According to PBE, a 2D sheet of Hf1 S2 Se2 Sn1 (remark: doubtful: it includes the strain energy of another functional's geometry) has a mixing enthalpy ΔH_mix with respect to HfSnSe4 and HfSnS4 in the same 2D structure of 3.380 meV atom⁻¹.
At the PBEsol level, a sheet of Hf2Sn2Se5S3 shows a mixing enthalpy ΔH_mix with respect to HfSnSe4 and HfSnS4 in the same 2D structure of -1.905 meV atom⁻¹.